We ran a mean-field microkinetic model on optB88-vdW//rev-vdW-DF2 (worse than guessing on published processes) on thermal atomic layer deposition of ruthenium on Ru(101̄1) from ruthenium acetylacetonate (Ru(acac)3) and Al(CH₃)₃ (doses: 10 Pa for 2 s then 100 Pa for 10 s, with 5 s purges, acac: acetylacetonate) (remark: this model missed its lab check; the precursor already loosens a ligand as it lands; the model has no sink for the precursor's carbon, so any that stays limits growth; no growth of Ru, with solid C favoured; that may be false, as this functional puts deposition too far uphill) and found that its net Ru growth per cycle (200 °C) is 0.00 atoms/nm², its net Ru growth per cycle (300 °C) is 0.00 atoms/nm² and its net Ru growth per cycle (400 °C) is 0.00 atoms/nm².

We ran harmonic transition-state theory on optB88-vdW//rev-vdW-DF2 on the reaction CHCCCC* → CHCCC* + C* on Al/Ru-terminated RuAl(110) (remark: the same calculation in rev-vdW-DF2 missed its lab check on barriers) and found that its log10 of the forward rate constant in s⁻¹ (200 °C) is 2.3, its log10 of the forward rate constant in s⁻¹ (300 °C) is 4.3, its log10 of the forward rate constant in s⁻¹ (400 °C) is 5.6 and its log10 of the backward rate constant in s⁻¹ (300 °C, per site at unit coverages) is 0.3.

When the aqueous cleavage of the Sn-N bond of SnF3-NHSn(OH)3 (a cluster model of the oxidised surface of a nitride of Sn) by HF2⁻ (3 further explicit waters, etchant at 1 mol/L, an alternative to the lowest path found, a path on which the metal first binds the new group) is calculated with r²SCAN-D4/SMD//B3LYP-D4 (remark: this method missed its lab check; the metal has fewer neighbors than in many solids, so may react far more easily than its film; the metal may hold too few waters; ωB97M-V's barriers on metals are below measured ones; forms with a further bridge, which can be much lower, were left out), the Gibbs energy barrier at 25 °C (largest rise from the reactants or any minimum reached first) is 120.6 kJ/mol.

We ran r²SCAN+rVV10 on the etch step *AsH2 + *AsH → *As + AsH3(g) (AsH3 forming from AsH2 and a neighbouring AsH; once the site has reacted with 3 HBr) on unpassivated In₀.₅Ga₀.₅As(110) surface (1.46 nm² cell) (remark: the alloy is an ordered stand-in) and found that its change in the cell's outward dipole (at the transition state, from the surface before the step) is -0.04 e Å.

When cluster of 3 Nb atoms on freestanding single-layer MoS₂ with one S vacancy per 16 top-layer S sites (lowest form found, unreacted with the surface) is calculated with PBEsol (remark: the same calculation in r2SCAN+rVV10 missed its lab check; rests on an intact structure that is metastable against reacting with the surface; the program warned about an electronic state; the flat form isn't level), the binding energy per atom against free atoms (positive if bound) is 5.70 eV.

We ran r²SCAN on Mo at the coincidence-site interface formed by Ru(0001) and wurtzite-type AlN(0001̄) with N termination (one solute atom per 0.76 nm², matched at 4:3 surface cells, rotated by 30°, AlN strained by 0.5% and 0.5%) (remark: not checked against measurements; an idealized interface, with no sites tried inside the AlN; includes a transfer of charge that parted faces wouldn't have) and found that its free-surface segregation energy from a substitutional site in bulk Ru (negative if bound) (solute on the AlN fracture surface) is -1.39 eV.

When the N_{O}–V_{Ga} pair in beta-gallia (space group C2/m) (on the Ga site with 4 O neighbours at a mean 1.84 Å and the O site with 3 Ga neighbours at a mean 1.87 Å, net spin 0 μB at charge -2 and 1 μB at charge -3) is calculated with DD-r²SCAN (remark: one charge is never the lowest (negative U); a lower electronic state was found; the pair isn't bound at some charges; such values missed their lab check), the vertical photoionization energy (electron release from charge -3) is 4.40 eV.

We ran r²SCAN+rVV10 on a C atom (in C7H9; bonded to H and 2 C; C-C 1.39 to 1.44 Å) of the adsorbed product of the step Ru(EtCp)2 → Ru(EtCp)* + EtCp* on O-covered Ir(111) (0.25 ML, fcc sites, 2×2) (coverage 0.98 per nm²) (remark: the product may have lower forms) and found that its bond length C-H is 1.08 Å and its height above the adsorbate-free surface's top heavy atom is 1.8 Å.

We ran r²SCAN+rVV10 on GaS (gallium monosulfide) (space group P6₃/mmc) (β-GaS-type structure, in tension along [0001], other stresses relaxed) (remark: the structure may change to another form before the highest stress) and found that its lowest phonon frequency (over a small supercell's wavevectors without the translations, negative if imaginary, at 6.2% tensile strain) is 0.38 THz.

We ran HSE06-D3(BJ)//r²SCAN+rVV10 on the etch step (*N)3Si(NH2) + HCl(g) → (*N)2SiCl(NH2) + *NH (HCl breaking the Si-N back bond) on (101̄0)-oriented β-Si₃N₄ covered by NH₂ and NH species at respective areal densities of 4.5 and 4.5 per nm² (1.32 nm² cell) (remark: r2SCAN+rVV10 missed its lab check on barriers; a higher saddle may lie on the way; a proton is already shared or passed in the adsorbed state; the saddle covers only a later part of the step) and found that its activation barrier (from the adsorbed state) is 2.32 eV.

When wurtzite-type AlN substituted with magnesium on 12.5% of the cation sites and compensating nitrogen vacancies on 4.17% of the nitrogen sites (stress-free, one quasi-random Al42Mg6N46 cell, uniform polarization reversal through the layered hexagonal structure) is calculated with r²SCAN (remark: not checked against measurements), the switching barrier is 155.4 meV per formula unit and the energy of the reversed state relative to the start, with the dopants left in place is 11.5 meV per formula unit.

When the Fe_{Ga}–Beᵢ pair in wurtzite gallium(III) nitride (charge +1, Cs symmetry, local vibrational mode: the 7th highest of 7, in a phonon gap) is calculated with r²SCAN, the share of the mode's kinetic energy (on an N 1.79 Å from the defect's Be) is 0.36, the share of the mode's kinetic energy (on the defect's Be) is 0.25, the share of the mode's kinetic energy (on an N 1.64 Å from the defect's Be, the higher in share of 2 such) is 0.13, the share of the mode's kinetic energy (on an N 1.64 Å from the defect's Be, the lower in share of 2 such) is 0.12, the share of the mode's kinetic energy (on a Fe 2.23 Å from the defect's Be) is 0.04 and the angle of the motion from the c axis (for the defect's Be) is 50 degrees.

We ran LAK on r²SCAN geometries on a Ga atom (bonded to 4 O; 2.73 Å from the defect) at an O vacancy (charge +2; the missing O was bonded to 3 Ga; nearest metals Ga at 2.6 Å, Ga at 2.7 Å, Ga at 2.8 Å, Ga at 3.0 Å and Ga at 3.4 Å) in amorphous Ga-Zn oxide (Ga:Zn = 5:1) (remark: such values missed their lab check; a learned potential made the glass) and found that its quadrupole coupling C_Q of ⁷¹Ga is -19.4 MHz.

We ran transition-state theory on ωB97M-V//r²SCAN+rVV10 on the reaction O-Si(OMe)3* + H2O → O-Si(OH)(OMe)2* + MeOH (co-reactant's ligand exchange; following O-H* + Si(OMe)4 → O-Si(OMe)3* + MeOH; the grafted Si is bonded to one O of the surface) on OH-terminated amorphous SiO₂ (4.1 OH/nm²) (1.45 nm² cell) (remark: r2SCAN+rVV10 missed its lab check on barriers; a higher saddle may lie on the way; one patch of a glass that a learned potential made) and found that its log10 of the rate constant of crossing the barrier in s⁻¹ (from the adsorbed state, 300 °C) is 1.6 and its log10 of the rate constant of crossing the barrier in s⁻¹ (from the adsorbed state, 400 °C) is 3.0.

We ran r²SCAN-D4/SMD//B3LYP-D4 on Si-N bond breaking by H2O (NH₃-assisted, aqueous, Si3N4 cluster model Si(NH₂)F₂-N(SiH₃)₂) (3 further explicit waters, etchant at 1 mol/L, associative path) (remark: this method missed its lab check; ωB97M-V's Si-N barriers are far below those from measured etch rates) and found that its Gibbs energy barrier at 25 °C (largest rise from the reactants or any minimum reached first) is 32.5 kJ/mol and its log10 of the Eyring rate per bond in s⁻¹ (25 °C, 1 mol/L of etchant) is 7.1.

When an O atom (bonded to 1 In, 1 Ga and 1 Zn at 1.82 to 2.09 Å) (the lower in coupling of 2 such) in amorphous In-Ga-Zn oxide (In:Ga:Zn = 3:1:1) (defect-free, quenched sample 8) is calculated with LAK on r²SCAN geometries (remark: such values missed their lab check; a learned potential made the glass), the quadrupole coupling C_Q of ¹⁷O is -3.52 MHz.

We ran r²SCAN on the B_{Ga}–V_{As} pair in zincblende gallium(III) arsenide (net spin 1 μB at charge 0 and 0 μB at charge -1, in a metastable form at charge 0) (remark: the same atoms are lower as another defect; a lower electronic state was found; the pair isn't bound at some charges; one vibration describes it poorly; such values missed their lab check) and found that its Huang Rhys factor (charge 0, from the geometry of charge -1) is 40, its effective phonon energy (charge 0, along the 0/-1 configuration coordinate) is 8 meV, its Huang Rhys factor (charge -1, from the geometry of charge 0) is 34, its effective phonon energy (charge -1, along the 0/-1 configuration coordinate) is 13 meV and its emission width at 0 K (hole capture at charge -1) is 0.11 eV.

When N migration by the interstitial mechanism in NbAl3 (space group I4/mmm) (at the highest saddle for diffusion within the (001) plane, N next to 4 Al) is calculated with r²SCAN (remark: rough, from a coarse k-mesh), the relaxation volume is 9.0 Å³.

We ran PBEsol ΔSCF on r²SCAN+rVV10 geometries on an Al atom (bonded to H and 2 C, and to 2 O of the surface) of intact adsorbed AlHMe2 on hydroxylated monoclinic HfO2(-111), with 2.3 terminal OH and 2.3 bridging OH per nm² (coverage 0.76 per nm²) (remark: not checked against measurements; a bond of the surface opens) and found that its core-level Al 2p3/2 binding-energy shift (relative to Al bonded to H and 2 C in gaseous AlHMe2) is -1.78 eV.

We ran RPBE-D3(0) on r²SCAN+rVV10 geometries on one Br atom on free-standing monolayer h-BN, four-atom hole around one N (that N and its three neighbours removed) (remark: r2SCAN+rVV10 missed the one such barrier measured; bonds of the sheet break open; the top is no saddle, but the path's highest minimum; partly strain, at r2SCAN+rVV10's lattice constant) and found that its energy relative to the free atom (at the transition state for passing through) is -0.78 eV, its energy relative to ½ Br2 (at the transition state for passing through) is 0.34 eV and its energy relative to an adatom on the pristine sheet (at the transition state for passing through) is -0.30 eV.

We ran r²SCAN on Mn on Ge's site at the 90° Shockley partial in Ge (germanium) (space group Fd3̄m) (Burgers vector 1/6⟨112⟩, line along ⟨110⟩, glide plane (111), core structure: glide set, with the double-period reconstruction, one defect per 16.1 Å of line) (remark: not checked against measurements) and found that its transition level above the bulk valence band (0/-1, in the bulk) is 0.13 eV and its transition level above the bulk valence band (-1/-2, in the bulk) is 0.29 eV.

We ran r²SCAN+rVV10 on the reaction Al* + CH3CN(g) → Al(CH3CN)* at a top Al atom (originally bonded to 3 F and 3 O) on fluorinated alpha-Al₂O₃(0001), 10.2 F/nm² (in a rebuilt form of the surface, 1.37 nm² cell) (remark: not checked against measurements; the surface has many rebuilt forms, and lower ones may exist) and found that its reaction energy of the ligand's uptake is -2.07 eV.

We ran DD-PBE0 on HSE06 geometries on the La_{Hf}–Ti_{Hf} pair in HfZrO₄ (hafnium zirconate) (space group Pc) (polar orthorhombic phase, Hf and Zr in alternate (001) planes, charge 0, spin 1/2, about C1 symmetry, nucleus: Zr with 7 O at 2.03 to 2.29 Å, 2.26 Å from the atom with the most spin) (remark: a lower, rearranged state exists) and found that its net spin on the atom (in its Voronoi cell) is -0.005 electrons.

When a Bi_{Sn} center in rutile stannic oxide (space group P4₂/mnm) (charge 0, spin 1/2, about D2h symmetry, nucleus: Sn with 6 O at 2.04 to 2.08 Å, 3.78 Å from the atom with the most spin, mean of 4 alike) is calculated with DD-PBE0 on HSE06 geometries (remark: the isotropic part lacks core polarization), the isotropic ¹¹⁹Sn hyperfine coupling a is -160 MHz and the axial ¹¹⁹Sn hyperfine coupling b (A∥ = a + 2b) is -3.22 MHz.